| formula | method | hole barrier from the first layer into the second layer [eV] | calculated band gap Eg of the first layer [eV] | calculated band gap Eg of the second layer [eV] |
|---|---|---|---|---|
| SrZrO₃/Y₀.₅Bi₀.₅LuO₃ heterojunction (substrate: Ca₀.₅Pb₀.₅SnO₃(001)) | a dielectric-dependent hybrid + SOC | -1.699 | 5.872 | 4.034 |